Calculated properties

With RPA@PBEsol//r2SCAN+rVV10, we obtain for NH3 adsorbed on α-cristobalite SiO2(101) with 4.9 NH2 per nm² (molecularly adsorbed at 0.61 per nm²) (remark: not checked against measurements; the surface is metastable, as it has a lower form) a ΔE_ads (negative means binding) of -0.31 eV.